{"compound": "ScZr₄N₄", "space_group": "I4/m, no. 87", "method": "PET-MAD-S 1.6 (machine-learned potential)", "shear modulus (Hill average) [GPa]": 133.8, "Young's modulus (Hill average) [GPa]": 325.6, "elastic constant C11 [GPa]": 365.8, "elastic constant C12 [GPa]": 104.6, "elastic constant C13 [GPa]": 88.31, "elastic constant C33 [GPa]": 430.4}
{"compound": "Mg₂PtS₄", "space_group": "Imma, no. 74", "method": "MACE-MPA-0 (machine-learned potential)", "volume [Å³ per atom]": 21}
{"compound": "In₇P₃As₄", "space_group": "R3m, no. 160", "system": "neutral phosphorus vacancy (VP) (site 1 of 3), 42 atoms per supercell", "method": "HSE06", "calculated widest gap near the Fermi level [eV]": 0.348, "calculated gap between filled and empty levels [eV]": 0.000}
{"compound": "half-Heusler ZrNiBi", "method": "SCAN+rVV10", "remark": "doubtful: it includes the strain energy of another functional's geometry", "formation energy [eV per atom]": -0.5}
{"compound": "Ba₅Ga₂Sb", "space_group": "Fmmm, no. 69", "system": "neutral antimony vacancy (VSb), 32-atom supercell, referenced to the pure elements", "method": "HSE06", "remark": "doubtful: it includes the strain energy of another functional's geometry", "formation energy [eV]": 3.5}
{"compound": "TaNb₇N₈", "space_group": "P6̄m2, no. 187", "method": "r²SCAN", "density [g/cm³]": 9.194, "mean distance to the nearest neighbour [Å]": 2.203, "lattice constant a [Å]": 5.935, "lattice constant c [Å]": 5.585, "mean distance from Nb to its 6 nearest neighbours [Å]": 2.212, "mean distance from Ta to its 6 nearest neighbours [Å]": 2.196}
{"compound": "Rb₂NaRhBr₆(101̄0) slab", "space_group": "P3̄m1, no. 164", "system": "12.7 Å thick", "method": "vdW-DF-cx", "electron affinity [eV]": 3.3}
{"compound": "AuSb4Te7", "space_group": "P-3m1", "system": "Bi substituting for Sb (site 2 of 2), 1 in 12", "method": "vdW-DF2", "remark": "doubtful: the cells may differ in a second way, such as a distortion that only some of them made, so their differences needn't come from the stated change", "substitution energy [eV]": -0.5}
{"compound": "RbNaS", "space_group": "P4/nmm, no. 129", "system": "cadmium incorporated on the sodium sublattice (CdNa), 1 out of 8", "method": "r²SCAN", "substitution energy [eV]": 2.3}
{"compound": "Sr₂AgBi(110) slab", "space_group": "Fm3̄m, no. 225", "system": "11.2 Å thick", "method": "optB86b-vdW", "remark": "doubtful: the gap is so narrow that the bands may be crossed or inverted", "calculated smallest direct gap [eV]": 0.293}
{"compound": "CaMg₂S₃", "space_group": "Immm, no. 71", "method": "PET-OMat-S (machine-learned potential)", "formation energy [eV per atom]": -1.6}
{"compound": "HfTi₅Ni₄Zn₂", "space_group": "I4/mmm, no. 139", "method": "r²SCAN", "volume [Å³ per atom]": 14}